DFT results

Formula & Symmetry & Case & Functional & Result \\
\hline
KLaPdO3 & C2/m, No. 12 & (010)-plane biaxial strain: -1.6% & PBE & strain energy Es 4.250 meV/atom; mean biaxial stress (tension positive) -2.453 GPa \\
SiCu3 & Pm-3m, No. 221 & with the lattice vectors of PtCu3 & LDA & density of states within about 0.2 eV of the Fermi energy 0.288 states/eV per atom \\
Sr2ZrTiO6 & P4/mmm, No. 123 & - & PBEsol & ΔEf -3.27 eV per atom \\
SnMoS2Se2 & P3m1, No. 156 & - & PBE+D3(BJ) & ΔEf -0.39 eV per atom \\